Calculated properties

1. rock-salt magnesium selenide [Fm3̄m, no. 225]: HSE06@PBE computed electronic band gap 2.7 eV; vs measured: MgSe (zinc blende, F-43m): band gap 4.05 eV (300 K)